Compound; Case; Method; Remark; Result
a-InGaZnO4 model prepared by cooling at 270 K/ps; "O atom (bonded to 1 In, 1 Ga and 1 Zn; to 2 In, 1 Ga and 1 Zn without the defect; 3.02 Å from the defect) at an O vacancy holding one H (charge +1; as H on metal; the missing O was bonded to 1 In and 3 Zn; nearest metals Zn at 1.9 Å, Zn at 2.3 Å, In at 2.6 Å, Zn at 2.9 Å and Ga at 3.2 Å)"; r²SCAN; "such values missed their lab check; a learned potential made the glass; includes a lasting rearrangement of the glass"; "NQCC C_Q for ¹⁷O 2.93 MHz; quadrupole asymmetry parameter η 0.61"
amorphous SiO2 with a surface Si-CH3 density of 4.1 nm⁻²; "C atom (in a molecule with no bond to the surface; bonded to H and 2 C) of intact adsorbed hexafluoroacetylacetone (enol), surface coverage 0.69 nm⁻²"; PBEsol ΔSCF on r²SCAN+rVV10 geometries; "its lab check passed, but had no case like this; one small patch, and a learned potential made the glass; at best metastable, as a reacted form is lower"; C 1s binding energy (referenced to the vacuum level of the adsorbate-free surface, calibrated to one measured line) 290.46 eV